## amorphous Zn54In39Sn7 oxide
r2SCAN+rVV10 results
remark: a learned potential made the glass
material density: 6.236 g/cc
Young's modulus: 100 GPa
mean number of nearest neighbours around a cation: 4.81
average bond length: 2.068 Å
formation energy E_f: -1.65 eV atom⁻¹